Calculated properties

1. CdMnSSe (space group Pmm2), AFM, alternating (010) planes: PBEsol+U+SOC maximum local spin moment 4.470 μB, maximum absolute local orbital moment 0.006 μB
2. MoRh3Co2 (space group P-6m2): PET-OMat-S (machine-learned potential) bulk modulus 193 GPa
3. Mg4Pd3Cd (space group R-3m): LDA density of states within about 0.2 eV of the Fermi energy 0.358 states/eV per atom
4. PdTe5 (space group C2/m), -2% biaxial strain in the (001) plane: v2-sregTM calculated band gap 0.00 eV